With GGA-PBEsol, we obtain for atomic site-swapping disorder in Al3Zr (zirconium trialuminide) (Pm-3m, cubic) (long-range atomic order 0.00, ordered limit 1, random limit 0) (remark: the lattice partly rebuilt itself on relaxing; a cell changed shape, which a film might not allow) a closest Zr···Zr contact of 2.88 Å, a minimum interatomic distance r_min for Zr-Al pairs of 2.68 Å and a closest Al···Al contact of 2.53 Å.
With RPBE//rev-vdW-DF2, we obtain for the reaction Ru(PhEt)(chd)* → Ru(cyclo[CH2CHCHCHCHCH])(PhEt)* + H* on Ru(0001) precovered with 7.5 CO per nm² (1.59 nm² cell, PhEt: ethylbenzene, chd: 1,3-cyclohexadiene) (remark: any barrier to entering the layer is left out; the top lies below the separated reactants or products) a TS energy vs. gas-phase reactant of 1.19 eV.
Calculations on Si on Sn's site in free-standing monolayer SnSe (puckered) with r2SCAN+rVV10 yield a stable defect charge q (EF = midgap) of 0.00 e.
Calculations on an Al atom (bonded to 4 O at 1.77 to 1.82 Å; 2.1 Å from the defect's centre; 2.8 Å into the amorphous Al2O3 from the interface) at an O vacancy (charge +2; 3.3 Å into the amorphous Al2O3 from the interface) in a stack of amorphous Al2O3 film on amorphous In3GaZn2O8 with PBEsol ΔSCF on HSE06 geometries (remark: atoms' shifts narrowly missed their lab check; one small model of the interface; includes a wider rearrangement of the stack; the frozen core made Al's shifts 12% off in test molecules) yield an Al 2p BE shift vs. the same atom without the defect of 0.89 eV, an Al 2p initial-state shift referenced to the same atom without the defect of 0.89 eV and a final-state component of the Al 2p CLS vs. the same atom in the defect-free cell of 0.00 eV.